{"formula": "Ru4SiPd", "sg": "P-6m2", "xc": "PBEsol", "average DOS within approximately ±0.2 eV of the Fermi level [states/eV per atom]": 1.583, "spin polarization near E_F [%]": 2.44, "largest on-site spin moment [μ_B]": 0.327}
{"formula": "Fe2Mn", "sg": "I4/mmm", "case": "-3% uniaxial strain along [110]", "xc": "LAK", "average DOS within approximately ±0.2 eV of the Fermi level [states/eV per atom]": 0.746, "average band velocity magnitude at E_F [10⁵ m/s]": 4.090, "spin polarization near E_F [%]": -63.42, "largest on-site spin moment [μ_B]": 3.732}
{"formula": "GaAlNAs", "sg": "P3m1", "case": "+1.5% strain applied along the [0001] axis", "xc": "PBEsol", "average DOS within approximately ±0.2 eV of the Fermi level [states/eV per atom]": 0.113}
{"formula": "PdAuSn8", "sg": "C222", "case": "-1% biaxial strain in the (001) plane", "xc": "PBE", "remark": "doubtful: the k-mesh, or the interpolation on it, may be too coarse", "average DOS within approximately ±0.2 eV of the Fermi level [states/eV per atom]": 0.413}
{"formula": "GaTlSe2", "sg": "R-3m", "xc": "PBE+U", "average DOS within approximately ±0.2 eV of the Fermi level [states/eV per atom]": 0.085}
{"formula": "BaNi2AsSb", "sg": "I4mm", "case": "+4.5% uniaxial strain along [001], other dimensions held", "xc": "PBE", "average DOS within approximately ±0.2 eV of the Fermi level [states/eV per atom]": 0.726, "E_strained − E_unstrained [meV/atom]": 9.357, "tension-positive uniaxial stress [GPa]": 2.941}
{"formula": "Ag", "sg": "R-3m", "case": "-3% strain applied along the [1-100] axis", "xc": "r²SCAN", "average DOS within approximately ±0.2 eV of the Fermi level [states/eV per atom]": 0.264, "average band velocity magnitude at E_F [10⁵ m/s]": 14.03, "tension-positive uniaxial stress [GPa]": -2.605}
{"formula": "SbVS4", "sg": "P3m1", "xc": "SCAN", "average DOS within approximately ±0.2 eV of the Fermi level [states/eV per atom]": 0.525, "spin polarization near E_F [%]": 44.82, "largest on-site spin moment [μ_B]": 1.347}
{"formula": "ScAlTe2H2", "sg": "Pmm2", "case": "under 12 GPa", "xc": "r²SCAN", "average DOS within approximately ±0.2 eV of the Fermi level [states/eV per atom]": 0.160}
{"formula": "cubic MoC", "sg": "Fm-3m", "xc": "WC+SOC", "average DOS within approximately ±0.2 eV of the Fermi level [states/eV per atom]": 0.641, "average band velocity magnitude at E_F [10⁵ m/s]": 5.827}
{"formula": "rock-salt TmAs", "xc": "PBE", "average DOS within approximately ±0.2 eV of the Fermi level [states/eV per atom]": 5.963, "average band velocity magnitude at E_F [10⁵ m/s]": 0.662, "spin polarization near E_F [%]": -91.46, "largest on-site spin moment [μ_B]": 1.511}
{"formula": "Sn3Sb2", "sg": "Pn-3m", "case": "in the Zn3Sb2 lattice", "xc": "PBE", "remark": "doubtful: the k-mesh, or the interpolation on it, may be too coarse", "average DOS within approximately ±0.2 eV of the Fermi level [states/eV per atom]": 0.507}